Computed values

Q: What does PBEsol give for InGa2YN4 (space group No. 156)?
A: The me* is 0.13 m_0.

Task: estimate the PBEsol result for ScGa2Al2N5 (space group No. 1).
Answer: me* 0.40 m_0

Task: estimate the rSCAN result for Cs2PdC2 (space group P-3m1) (remark: doubtful).
Answer: me* 0.47 m_0

Q: What does LDA give for HfGeSiN4 (space group No. 6)?
A: The me* is 0.38 m_0.

Task: estimate the LDA result for La3Sc2InN6 (space group No. 156).
Answer: me* 0.53 m_0

Q: What does PBEsol give for ScLuO3 (space group No. 11)?
A: The me* is 1.16 m_0.

Task: estimate the PBE result for CuPt-ordered Ga2PAs (space group R3m) (+1.5% biaxial strain in the (0001) plane).
Answer: me* 0.05 m_0

Task: estimate the PBE result for caesium hexafluorobismuthate (CsBiF6) (space group No. 148) (under +1.8% shear between [1-100] and [0001]) (remark: doubtful: the differences between the cells may be largely numerical noise or rounding).
Answer: me* 1.34 m_0